Simulation summary

Compound	Symmetry	System	Method	Result
G-phase MnAl12	-	+1.5% biaxial (001) strain at constant perpendicular cell length	HSE06	density of states within about 0.4 eV of the Fermi energy 0.211 states/eV per atom
MoVSSe3	P3m1	-	TM	calculated energy gap 0.0 eV
CaSnO2	Pmmn	-	rev-vdW-DF2	softest optical mode frequency at q = 0 (negative if unstable) 34.51 1/cm; lowest photon energy hν with α ≥ 10 μm⁻¹ 0.876 eV; optical reflectance for 589 nm light 13.49 %; refractive index n (λ = 589 nm) 2.135; optical extinction coefficient at a wavelength of 589 nm 0.209; refractive index n (λ = 193 nm) 1.620
monoclinic SnIrSSe3	#6	-	rev-vdW-DF2	volume per atom 22 Å3/atom